Calculated properties

When trigonal SrPdWO6 (strontium palladium tungsten oxide) (No. 149) is calculated with DFT (r2SCAN) (remark: signs depend on the cell's orientation), the piezo coefficient d14 is -6.5 pC/N and the piezo coefficient d22 is -3.1 pC/N.